Calculated properties

Within r²SCAN, with a core hole, AlKS4Si (I222) (element: S) is found to have an average S 2p3/2 binding energy (core-hole method) of 160.91 eV and a span of 2p3/2 XPS binding energies over all sulfur sites of 0.00 eV.